First-principles data

[r2SCAN] MgCo2O4 (space group Pmmn) (remark: doubtful): hole mass (harmonic mean over directions) = 3.488 m_e